Computed values

formula; space group; case; theory; remark; result
beta-gallium oxide; #12; Ti_Ga, charge 0, spin 1/2, on the Ga site with 6 O at a mean 2.00 Å, about Cs symmetry, nucleus: Ga with 4 O at 1.83 to 1.86 Å, 3.45 Å from the atom with the most spin, mean of 2 alike; DD-PBE0 on HSE06 geometries; "rough, as it's sensitive to the k-mesh; the isotropic part lacks core polarization"; "isotropic ⁶⁹Ga hyperfine coupling a 8.51 MHz; axial ⁶⁹Ga hyperfine coupling b (A∥ = a + 2b) 0.59 MHz"
HfSe2; P-3m1; (10-10) surface, 1T polytype, 16.2 Å slab, relaxed in the 1×1 cell, cut between atomic planes 1.08 Å apart, with Se outermost on both sides, for the Se atom 2.36 Å below the outermost atom; r2SCAN+rVV10; -; "outward displacement from the bulk site 0.05 Å; lateral displacement from the bulk site 0.10 Å; Bader charge -1.04 e; shortest Se-Hf distance 2.635 Å"
2H-molybdenum disulfide; #194; Ta_Mo–H_i center, 2H polytype, at the measured lattice, charge 0, atom: Ta with 1 H at 1.92 Å and 6 S at 2.42 to 2.47 Å, part of the defect; r2SCAN; -; Bader charge of Ta (ground state) 1.78 e
amorphous In-Ga-Zn-O (In:Ga:Zn = 2:1:3); -; "In atom (neighbours O at 2.03, 2.05, 2.11 and 2.12 Å; nearest metal Zn at 3.15 Å; 2.53 Å from the defect) at interstitial H (charge +1; as a hydroxyl; nearest metals In at 2.5 Å, In at 2.7 Å, In at 2.8 Å, Zn at 2.9 Å and Zn at 3.1 Å)"; r2SCAN; "such values missed their lab check, which had only other elements; a learned potential made the glass"; "quadrupole coupling C_Q of ¹¹⁵In -159 MHz; field-gradient asymmetry η 0.63"